zinc-blende BP, neutral V$_\text{P}$ defect, 32-atom supercell
functional: HSEsol
calculated gap between filled and empty levels: 0.000 eV
largest spin moment on one atom: 0.093 μB

Cd$_2$Hg$_2$ZnS$_5$ in Imm2
functional: revPBE+D3
hole mass (harmonic mean over directions): 0.242 m_e

FeB-type TiSi
functional: DFT (LDA)
density of states within about 0.2 eV of the Fermi level: 0.295 states/eV per atom

TiSiGe(001) slab in P2/c, film thickness 12.0 Å
functional: DFT (PBEsol)
work function: 4.75 eV

ordered Cd$_{0.5}$Zn$_{0.5}$O in Cm
functional: DFT (PBEsol)
energy of formation: -1.21 eV/atom

TaSn$_4$S$_{10}$ in P-3m1
functional: r2SCAN+rVV10
density of states within about 0.4 eV of the Fermi level: 0.167 states/eV per atom

Na$_2$La$_2$Sb$_2$O(100) slab in Imm2, film thickness 11.7 Å
functional: DFT (PBE)
remark: doubtful
work function: 3.22 eV

WNi(110) slab in P4/mmm, film thickness 5.6 Å
functional: DFT (r2SCAN)
work function: 4.31 eV

FeNiB2 in Amm2, neutral B vacancy (site 2 of 2), 24-atom cell, from the pure elements
functional: DFT (PBE)
remark: doubtful: it includes the strain energy of another functional's geometry
defect formation energy: 0.74 eV

ZnAs in Pbca, (001) surface, 3.8 Å film
functional: HSE06@PBE
ionization energy: 5.07 eV

ordered Ga$_{0.5}$Al$_{0.5}$Sb(11-20) slab in R3m, film thickness 6.6 Å
functional: DFT (PBE)
electron affinity: 4.65 eV

HfTiGe$_2$Si$_2$ in C2
functional: DFT (PBE)
volume: 16.2 Å³/atom